Calculated properties

- As<sub>2</sub>Mg<sub>2</sub>Y in P-3m1, No. 164: r²SCAN+SOC density of states N(E) averaged over approximately E<sub>F</sub> ± 0.2 eV 0.317 states/eV per atom
- La3P2S in P-3m1: DFT (r2SCAN) density of states N(E) averaged over approximately E<sub>F</sub> ± 0.2 eV 0.302 states/eV per atom, intraband plasma frequency ω<sub>p</sub> (isotropic average) 3.616 eV, Drude plasma frequency for light polarized in the basal plane 3.773 eV, c-axis unscreened plasma energy 3.279 eV, ρ<sub>0λ</sub> averaged over transport directions 25.73 10⁻¹⁶ Ω m², ρ<sub>0λ</sub> within the basal plane 23.93 10⁻¹⁶ Ω m²
- C<sub>2</sub>Hf<sub>4</sub>InLi in P-6m2, No. 187: DFT (LDA) density of states N(E) averaged over approximately E<sub>F</sub> ± 0.2 eV 0.536 states/eV per atom
- FrPtF6 in R-3m, -1% biaxial strain in the (0001) plane: r²SCAN-L density of states N(E) averaged over approximately E<sub>F</sub> ± 0.2 eV 1.509 states/eV per atom, E<sub>strain</sub> 0.656 meV/atom, average in-plane stress (σ<sub>xx</sub> + σ<sub>yy</sub>)/2 (tensile > 0) -0.245 GPa
- SnVSe2Te2 in P3m1: DFT-PBEsol density of states N(E) averaged over approximately E<sub>F</sub> ± 0.2 eV 0.482 states/eV per atom, spin polarization ratio near the Fermi energy -6.88 %, maximum atom-resolved spin moment 1.170 Bohr magnetons
- S<sub>2</sub>V in R-3m, No. 166, +1.6% biaxial strain in the (0001) plane: r²SCAN+rVV10 density of states N(E) averaged over approximately E<sub>F</sub> ± 0.2 eV 0.332 states/eV per atom, average Fermi velocity 2.131 10⁵ m/s, spin polarization ratio near the Fermi energy 34.41 %, maximum atom-resolved spin moment 1.067 Bohr magnetons
- AuBa<sub>2</sub>Pt in Amm2, No. 38, on the lattice of Ca2PtAu: DFT-PBEsol density of states N(E) averaged over approximately E<sub>F</sub> ± 0.2 eV 0.477 states/eV per atom, average Fermi velocity 6.068 10⁵ m/s
- HfSSe<sub>3</sub>W in P3m1, No. 156: TM density of states N(E) averaged over approximately E<sub>F</sub> ± 0.2 eV 0.216 states/eV per atom
- AlGa<sub>3</sub>N<sub>3</sub>P in P3m1, No. 156: DFT (r2SCAN) density of states N(E) averaged over approximately E<sub>F</sub> ± 0.2 eV 0.043 states/eV per atom
- Ta5V in P4/mmm: DFT-PBEsol density of states N(E) averaged over approximately E<sub>F</sub> ± 0.2 eV 1.431 states/eV per atom
- MgAg6Al in P4/mmm: rev-vdW-DF2 density of states N(E) averaged over approximately E<sub>F</sub> ± 0.2 eV 0.278 states/eV per atom
- AuCuMgSn in F-43m, No. 216: DFT-PBEsol density of states N(E) averaged over approximately E<sub>F</sub> ± 0.2 eV 0.296 states/eV per atom, average Fermi velocity 9.346 10⁵ m/s, intraband plasma frequency ω<sub>p</sub> (isotropic average) 6.160 eV, ρ<sub>0λ</sub> averaged over transport directions 12.82 10⁻¹⁶ Ω m²